La4As3 (I-43d): calculated and measured properties

### Superconducting temperature
| source | value | notes |
|---|---|---|
| isotropic Eliashberg theory in r²SCAN | 5.4 K | calculated |
| anisotropic Eliashberg theory in r²SCAN | 5.5 K | calculated |
| r²SCAN, by Allen and Dynes formula | 5.9 K | calculated |
| anisotropic Eliashberg theory in PBEsol | 4.2 K | calculated |
| r2SCAN meta-GGA | 5.5 K | calculated |
| r²SCAN, by McMillan's formula | 5.7 K | calculated |
| isotropic Eliashberg theory in PBEsol | 4.3 K | calculated |
| lab | 0.65 K | anti-Th3P4 type |

### Band gap
| source | value | notes |
|---|---|---|
| r²SCAN+rVV10 | 0.00 eV | calculated |
| GGA-PBEsol | 0.00 eV | calculated |
| vdW-DF-cx | 0.00 eV | calculated |
| r2SCAN meta-GGA | 0.00 eV | calculated |
| lab | 0 eV | anti-Th3P4 type, a metal, no gap |